First-principles data

Compound, Space group, Case, experiment, Theory, Calculated VBM–CBM gap [eV]
TiO₂(B), -, "(100) face, 5.8 Å thick layer", "TiO2 (TiO2 (B), C2/m): band gap 3.0 eV (n-type)", revPBE, 3.4
MgSn2O3, P21/m, "(010) surface, 6.0 Å film", -, LDA, 1.4
In1 N1, -, "(10-10) film, ca. 12 Å thick, outermost indium exchanged for gallium", -, PBE0@PBE, 1.5
wurtzite MgSe(11-20) slab, -, 6.3 Å thick layer, "bulk MgSe (zinc blende, F-43m): band gap 4.05 eV (300 K)", PBE+D3(BJ), 2.8
orthorhombic MgSiN₂(100) slab, -, 13.3 Å thick layer, bulk MgSiN2 (Pna21): band gap 5.6 eV (X-ray emission and absorption), PBE, 2.2
ordered FeTe₁.₅Se₀.₅, Pm, -, -, HSEsol, 1.1
ordered Si₀.₅Ge₀.₅O₂, P1, -, -, PBEsol+D3, 4.3
ordered ZnSe₀.₄Te₀.₆(11-20) slab, R3m, 6.3 Å thick layer, -, PBE, 1.7
Ge2 Pd3 Pt1 Si2 Zr4, Pm, -, -, HSE06, 0.0
Ca1 Cl4 Mg1, P2/m, -, -, HSE06@PBE, 6.4
Mg4ZnO5, -, "(100) film, about 13 Å thick ({211} on the underlying cubic axes), with Cd for the outermost Mg", -, PBEsol, 0.0
S2 Sn1 Sr1, P2₁/c, -, -, HSE06@PBE, 1.8
ordered Mg₀.₂Zn₀.₈S, R3m, -, -, PBE+D4, 2.1
ordered Hf₀.₂₅Ti₀.₂₅Zr₀.₅SiO₄, C2, -, -, HSEsol, 4.0
Cd2HgSTe2, Imm2, "(010) surface, 4.5 Å film", -, HSE06@PBE, 1.9
Ga2AsSb, P3m1, "(11-20) surface, 8.5 Å film", "bulk GaAs0.5Sb0.5 (alloy, F-43m): band gap 0.81 eV", HSE06, 1.7